Calculated properties

Crystal & System & Method & Remark & Result \\
\hline
amorphous indium-gallium oxide (2:1 In:Ga) & O atom (bonded to 2 In and 1 Ga; 3.66 Å from the defect) at an O vacancy (charge +2; the missing O was bonded to 3 In and 1 Ga; nearest metals Ga at 1.8 Å, In at 2.1 Å, In at 2.1 Å, In at 2.6 Å and Ga at 3.8 Å) & HSE06 on r2SCAN geometries & such values missed their lab check; a learned potential made the glass; includes a lasting rearrangement of the glass & quadrupole coupling C_Q of ¹⁷O 5.79 MHz \\
amorphous indium-zinc oxide (1:2 In:Zn) & O atom (bonded to 2 In and 2 Zn; 2.80 Å from the defect) at an O vacancy holding two H (charge +2; as one H on metal and a hydroxyl; the missing O was bonded to 1 In and 3 Zn; nearest metals Zn at 1.9 Å, Zn at 2.0 Å, In at 2.2 Å, Zn at 2.2 Å and Zn at 2.8 Å) & r²SCAN & such values missed their lab check; a learned potential made the glass; the sign means little, as η is near 1 & quadrupole coupling C_Q of ¹⁷O 2.73 MHz; field-gradient asymmetry η 0.98 \\
amorphous gallium-zinc oxide (1:5 Ga:Zn) & O atom (bonded to 1 Ga and 3 Zn; 3.75 Å from the defect) at interstitial H (charge +1; as a hydroxyl; nearest metals Zn at 2.4 Å, Ga at 2.5 Å, Zn at 2.6 Å, Zn at 2.6 Å and Zn at 2.8 Å) & HSE06 on r2SCAN geometries & such values missed their lab check; a learned potential made the glass; includes a lasting rearrangement of the glass; the sign means little, as η is near 1 & quadrupole coupling C_Q of ¹⁷O 3.10 MHz \\
a-InGaZnO (In:Ga:Zn = 2:3:1) & O atom (bonded to 3 In; to 3 In and 1 Zn without the defect; 3.38 Å from the defect) at an O vacancy with one H 2.9 Å away (charge -1; as H on metal; the missing O was bonded to 2 In and 2 Ga; the metals nearest to the vacant site are Zn at 0.9 Å, In at 2.2 Å, In at 2.4 Å, Ga at 2.6 Å and Zn at 3.4 Å) & r²SCAN & such values missed their lab check; a learned potential made the glass; metals trap two of the electrons, and in HSE06 such forms are almost never as stable as charge +1 & quadrupole coupling C_Q of ¹⁷O 5.95 MHz; field-gradient asymmetry η 0.38 \\
amorphous In-Ga oxide (In:Ga = 1:2) & O atom (bonded to 1 In and 2 Ga; to 1 In and 3 Ga without the defect; 3.62 Å from the defect) at an O vacancy (charge 0; the missing O was bonded to 2 In and 1 Ga; nearest metals Ga at 1.4 Å, In at 2.1 Å, In at 2.5 Å, Ga at 2.9 Å and Ga at 3.3 Å) & r²SCAN & such values missed their lab check; a learned potential made the glass & quadrupole coupling C_Q of ¹⁷O 5.71 MHz; field-gradient asymmetry η 0.63 \\
amorphous In-Ga-Zn oxide (In:Ga:Zn = 3:2:1) & O atom (bonded to 3 Ga and 1 Zn at 1.89 to 2.35 Å), defect-free, quenched sample 4 & LAK on r2SCAN geometries & such values missed their lab check; a learned potential made the glass & quadrupole coupling C_Q of ¹⁷O 4.08 MHz \\
amorphous indium-gallium oxide (1:5 In:Ga) & O atom (bonded to 2 Ga at 1.81 to 1.83 Å) (the higher in coupling of 2 such), defect-free, melt-quenched sample 6 & r2SCAN with semicore states & such values missed their lab check; a learned potential made the glass & quadrupole coupling C_Q of ¹⁷O 5.64 MHz \\
amorphous gallium-zinc oxide (2:1 Ga:Zn) & O atom (bonded to 2 Ga and 1 Zn at 1.79 to 2.01 Å), defect-free, melt-quenched sample 7 & LAK on r2SCAN geometries & such values missed their lab check; a learned potential made the glass & quadrupole coupling C_Q of ¹⁷O -4.17 MHz \\